Calculated properties

Crystal	Space group	Case	Theory	Result	lab value
NbTaZr	P3m1	-	PBEsol+SOC	N(E) within ~0.2 eV of EF 1.387 states/eV per atom; ⟨vF⟩ 2.828 10⁵ m/s	-
AgPtTi	P4/nmm	-	SG4	N(E) within ~0.2 eV of EF 0.435 states/eV per atom	-
AlMn	Pm3̄m	under biaxial strain of -1% in the (111) plane	HSE06	N(E) within ~0.2 eV of EF 0.314 states/eV per atom; spin polarisation in the vicinity of the Fermi level -54.83 %; highest spin magnetic moment among all atomic sites 3.885 Bohr magnetons; direction-averaged in-plane stress σip (positive for tension) -2.882 GPa	unstrained AlMn (τ, P4/mmm): ordered moment 1.94 μB (for Mn)
211 MAX phase AlV₂C	-	+1.5% [11̄00] uniaxial strain	SCAN+rVV10	N(E) within ~0.2 eV of EF 0.542 states/eV per atom; ΔE vs. the undeformed cell 2.229 meV atom⁻¹; σ (uniaxial, tension positive) 4.196 GPa	-
Hf2GaC	P63/mmc	-	r2SCAN-L	N(E) within ~0.2 eV of EF 0.289 states/eV per atom	-
Ir₂EuGe₂	I4/mmm	-	MS-PBEl	N(E) within ~0.2 eV of EF 0.749 states/eV per atom; spin polarisation in the vicinity of the Fermi level 60.43 %; highest spin magnetic moment among all atomic sites 6.490 Bohr magnetons	-
MnSi₂	I4/mcm	-	LDA	N(E) within ~0.2 eV of EF 0.615 states/eV per atom	-
Au₂Ta	I4/mmm	-	HSE06	N(E) within ~0.2 eV of EF 0.481 states/eV per atom; ⟨vF⟩ 5.098 10⁵ m/s	-
W₅Nb₂	R3̄m	under biaxial strain of +1% in the (0001) plane	HSE12s	N(E) within ~0.2 eV of EF 0.358 states/eV per atom; ΔE vs. the undeformed cell 3.675 meV atom⁻¹	-
Mo₅Zr	P4/mmm	-	LDA	N(E) within ~0.2 eV of EF 0.600 states/eV per atom	-
MoV₃	P4/mmm	-	HISS+SOC	N(E) within ~0.2 eV of EF 0.875 states/eV per atom; ⟨vF⟩ 5.709 10⁵ m/s	-
ZrHf₂N	Immm	-	optB86b-vdW	N(E) within ~0.2 eV of EF 0.675 states/eV per atom; ⟨vF⟩ 3.006 10⁵ m/s	-
TiGe₂	I4/mmm	in the WGe₂ lattice	rSCAN	N(E) within ~0.2 eV of EF 0.811 states/eV per atom; ⟨vF⟩ 4.679 10⁵ m/s	-
TiAgNiAl	F-43m	-	GGA-PBEsol	N(E) within ~0.2 eV of EF 0.555 states/eV per atom; ⟨vF⟩ 3.235 10⁵ m/s; Voigt–Reuss–Hill shear modulus 39.39 GPa; E_Hill 108.8 GPa; c11 172.2 GPa; c12 143.5 GPa	-
ZrTe₂	R3̄m	under biaxial strain of -1% in the (0001) plane	rVV10	N(E) within ~0.2 eV of EF 0.319 states/eV per atom; ⟨vF⟩ 4.781 10⁵ m/s; ΔE vs. the undeformed cell 1.384 meV atom⁻¹; direction-averaged in-plane stress σip (positive for tension) -0.677 GPa	-
Fe4Ga3	I4/mmm	-	LDA	N(E) within ~0.2 eV of EF 0.536 states/eV per atom; spin polarisation in the vicinity of the Fermi level -25.40 %; highest spin magnetic moment among all atomic sites 2.444 Bohr magnetons	-
ScHfZnSn	P4mm	-	HISS	N(E) within ~0.2 eV of EF 0.669 states/eV per atom; ⟨vF⟩ 3.919 10⁵ m/s	-
AlIn₃Ca	I4mm	P = 2 GPa	r²SCAN	N(E) within ~0.2 eV of EF 0.224 states/eV per atom	-
Ag₂YMg	Fm3̄m	-	HSE06	N(E) within ~0.2 eV of EF 0.663 states/eV per atom; ⟨vF⟩ 6.033 10⁵ m/s	-
Co₂LiP₂	I4/mmm	in the MgCo₂P₂ lattice	HSE06	N(E) within ~0.2 eV of EF 0.183 states/eV per atom	-
AuPdCa₂	Fm3̄m	-	revTPSS	N(E) within ~0.2 eV of EF 0.449 states/eV per atom; ⟨vF⟩ 7.076 10⁵ m/s	-
Zn₂ZrAl	Amm2	-	LDA	N(E) within ~0.2 eV of EF 0.517 states/eV per atom; ⟨vF⟩ 4.642 10⁵ m/s	-
GaPtCa₂O₆	R3̄	P = 4 GPa	GGA-PBEsol	N(E) within ~0.2 eV of EF 0.492 states/eV per atom	-
AlGa₂As₃	P3̄m1	in the In₂AlAs₃ lattice	MS1	N(E) within ~0.2 eV of EF 0.579 states/eV per atom	-